{"compound": "diamond-cubic Ge", "space_group": "Fd-3m", "system": "S on Ge's site, at the measured lattice, charge 0", "method": "r2SCAN meta-GGA", "remark": "such values missed their lab check; one k-point can split like atoms by about 0.3 eV", "initial-state Ge 2p core-level binding-energy shift relative to the perfect crystal, averaged over 3 atoms 2.4 Å from the defect center [eV]": 0.63, "initial-state Ge 2p BE shift vs. pristine bulk (one atom, 2.7 Å from defect center) [eV]": -0.89, "initial-state Ge 2p core-level binding-energy shift relative to the perfect crystal, averaged over 3 atoms 3.7 Å from the defect center [eV]": 0.00, "initial-state Ge 2p core-level binding-energy shift relative to the perfect crystal, averaged over 3 atoms 4.0 Å from the defect center [eV]": 0.13, "initial-state Ge 2p core-level binding-energy shift relative to the perfect crystal, averaged over 3 atoms 4.3 Å from the defect center [eV]": 0.05, "initial-state Ge 2p core-level binding-energy shift relative to the perfect crystal, averaged over 3 atoms 4.4 Å from the defect center [eV]": -0.30}